Compound & Symmetry & System & Functional & Remark & Result \\
\hline
ordered Mg$_{0.5}$Hg$_{0.5}$I & - & slab model of the (11$\bar{2}$0) surface, about 8 Å thick (on the ordered crystal's own axes), with Br for the outermost I & rVV10 & - & conduction band minimum below the vacuum level 3.31 eV \\
ordered Ta$_{0.5}$Nb$_{0.5}$MoC & P3m1, No. 156 & neutral carbon vacancy defect (v$_{C}$) (next to 3 Mo and 3 Nb), 24-atom cell & LDA & - & density of states within about 0.4 eV of the Fermi energy 0.552 states/eV per atom \\
(100)-oriented V$_5$GaAl$_2$ surface & I4/mmm, No. 139 & 7.3 Å film & HSE & - & electron work function 4.54 eV \\
ordered Hf$_{0.8}$Zr$_{0.2}$S$_{1.8}$Se$_{0.2}$ & P3m1, No. 156 & neutral hafnium interstitial (Hf$_{i}$), 60-atom cell & rMS-RPBEl & doubtful & total magnetization of the cell 0.490 Bohr magnetons; maximum local spin moment 0.047 Bohr magnetons \\
CaBi$_2$S$_4$ & R$\bar{3}$m, No. 166 & isolated sheet, 2 layers & r2SCAN+D3(BJ) & - & conduction band minimum below the vacuum level 4.75 eV \\
CdMn$_2$Br$_6$ & P$\bar{3}$1m, No. 162 & isolated sheet, 2 layers & LDA & - & conduction band minimum below the vacuum level 4.76 eV \\
Ni$_3$InSnSe$_2$ & R$\bar{3}$m, No. 166 & neutral tin vacancy defect (v$_{Sn}$), 28-atom cell & r2SCAN-L & - & density of states within about 0.4 eV of the Fermi energy 0.544 states/eV per atom \\
(001)-oriented Co$_2$Pt$_2$Ni$_3$ surface & I4/mmm, No. 139 & 12.2 Å film & r²SCAN & - & average distance from each atom to its closest neighbor 2.482 angstrom; geometric slab thickness excluding atomic radii 9.937 angstrom; minimum interatomic distance 2.422 angstrom \\
CaScZnGa & - & (110) film, about 7 Å thick, with Ba for the outermost Ca & GGA-PBEsol & - & electron work function 2.48 eV \\
Ta$_3$Ru$_4$Cu & Pmmm, No. 47 & neutral boron interstitial (B$_{i}$), 32-atom cell, from the pure elements & r2SCAN+D3(BJ)-ATM & doubtful: it includes the strain energy of another functional's geometry & formation enthalpy 0.63 eV \\
SrCo$_2$Zn$_3$ & P6/mmm, No. 191 & neutral cobalt vacancy defect (v$_{Co}$), 36-atom cell & r2SCAN+rVV10 & doubtful: the moment doesn't fit the electron count, so bands are partly filled on this k-mesh & total magnetization of the cell 2.198 Bohr magnetons; maximum local spin moment 1.720 Bohr magnetons \\
MgZrIn$_6$ & P4/mmm, No. 123 & copper on the magnesium site (Cu$_{Mg}$), 1 in 4 & MACE-MPA-0 (machine-learned potential) & - & ΔE$_{sub}$ 0.75 eV \\